| Crystal | System | Method | Remark | Overall mean magnitude of the ¹⁷O NMR quadrupolar coupling C_Q [MHz] | Mean oxygen-17 quadrupolar coupling magnitude C_Q for the 74 atoms with 3 metal nearest neighbours [MHz] | Mean oxygen-17 quadrupolar coupling magnitude C_Q for the 22 atoms with 4 metal nearest neighbours [MHz] |
|---|---|---|---|---|---|---|
| amorphous InGaZnO4 of low density (4.75 g/cm³) | 96 O atoms, defect-free, quenched sample 8 | LAK on r2SCAN geometries | such values missed their lab check; a learned potential made the glass | 4.12 | 4.53 | 2.72 |